Computed values

Formula, Space group, Case, Theory, Remark, Result
Hf3PtS4Te4, "P2/m, monoclinic", "point defect Va_Te^{×} (site 2 of 2), pure-element reservoirs, 24-atom supercell", r2SCAN+SOC, doubtful: it includes the strain energy of another functional's geometry, E_f 2.64 eV
CaTl2O4, "Cmcm, orthorhombic", "point defect In_Tl, 1 in every 12 substituted", r²SCAN, -, lattice parameter a 3.322 Å; b lattice parameter 11.03 Å; c lattice constant 10.52 Å; average distance from the dopant site to its 6 nearest neighbors 2.218 Å; ΔV/V (per-atom volumes) -0.666 %